{"compound": "Cu6NiCo", "space_group": "Cmmm", "method": "DFT (r2SCAN)", "calculated bandgap [eV]": 0.00}
{"compound": "Rb2SiH6", "space_group": "Fm-3m", "system": "ε_biax = -3% in the (111) plane, all other strains zero", "method": "DFT-PBEsol", "calculated bandgap [eV]": 2.01}
{"compound": "K3SbO4", "space_group": "P-43n", "system": "ε_biax = -4.5% in the (001) plane, all other strains zero", "method": "SCAN", "calculated bandgap [eV]": 3.35}
{"compound": "NiVSi", "space_group": "Pnma", "system": "sheared by +2.25% between the [001] and [100] axes", "method": "TASK", "calculated bandgap [eV]": 0.00}
{"compound": "C10H6Tl2F4N4", "space_group": "C2/m", "system": "at 3 GPa", "method": "HSE06+D3(BJ)", "calculated bandgap [eV]": 2.96}
{"compound": "CS2", "space_group": "Pnma", "method": "HSE06+D3", "calculated bandgap [eV]": 4.16}
{"compound": "downeyite (SeO2)", "system": "-3.6% axial strain along [100] at fixed cross-section", "method": "r2SCAN+D3(BJ)", "calculated bandgap [eV]": 3.89}
{"compound": "F", "space_group": "I-43m", "method": "HSE06+D3", "calculated bandgap [eV]": 6.09}
{"compound": "CoRhMnGe", "space_group": "F-43m", "system": "+2% axial strain along [111] at fixed cross-section", "method": "hybrid DFT (HSE06)", "calculated bandgap [eV]": 0.00}
{"compound": "Kr", "space_group": "R-3m", "system": "at 8 gigapascals", "method": "r2SCAN+D3(BJ)", "calculated bandgap [eV]": 8.70, "expt.": "Kr (solid, Fm-3m) at ambient pressure: band gap 11.7 eV"}
{"compound": "Al2SeS", "space_group": "Cm", "method": "SCAN", "calculated bandgap [eV]": 1.77}
{"compound": "Ni3Ir5", "space_group": "I-4m2", "method": "hybrid DFT (HSE06)", "calculated bandgap [eV]": 0.00}
{"compound": "PbIn2Cl2Br2", "space_group": "C2/m", "system": "(001) plane strained biaxially by -2.4%", "method": "r2SCAN+rVV10", "calculated bandgap [eV]": 1.95}
{"compound": "KCs2SbF6", "space_group": "Fm-3m", "method": "hybrid DFT (HSE06)", "calculated bandgap [eV]": 5.38}
{"compound": "CaSb2RuO6", "space_group": "R3", "system": "-4.5% axial strain along [0001] at fixed cross-section", "method": "DFT (r2SCAN)", "calculated bandgap [eV]": 0.00}
{"compound": "Pb2ZnSTe2", "space_group": "I4/mmm", "system": "on the lattice of Pb2CdSTe2", "method": "hybrid DFT (HSE06)", "calculated bandgap [eV]": 0.71}
{"compound": "SiGe4C3", "space_group": "I-42m", "system": "(100) plane strained biaxially by +1.5%", "method": "hybrid DFT (HSE06)", "calculated bandgap [eV]": 0.99}
{"compound": "Zn3Ni2Ta", "space_group": "P4/mmm", "method": "HISS", "calculated bandgap [eV]": 0.00}
{"compound": "AuAgLa2O4", "space_group": "P-1", "system": "+2% [010] uniaxial strain", "method": "DFT-PBEsol", "calculated bandgap [eV]": 1.68}
{"compound": "TiCu2BaS4", "space_group": "I222", "system": "at 3 gigapascals", "method": "hybrid DFT (HSE06)", "calculated bandgap [eV]": 1.45}
{"compound": "CdPdCs2Br6", "space_group": "I4/mmm", "method": "DD-r2SCANH", "calculated bandgap [eV]": 2.45}
{"compound": "HfSn3S3Se5", "space_group": "P3m1", "method": "hybrid DFT (HSE06)", "calculated bandgap [eV]": 1.39}
{"compound": "GaCuBeSe3", "space_group": "Cc", "system": "(001) plane strained biaxially by +1%", "method": "hybrid DFT (HSE06)", "calculated bandgap [eV]": 2.06}
{"compound": "Co2BO3F", "space_group": "R-3c", "method": "hybrid DFT (HSE06)", "remark": "not the ground state", "calculated bandgap [eV]": 4.20}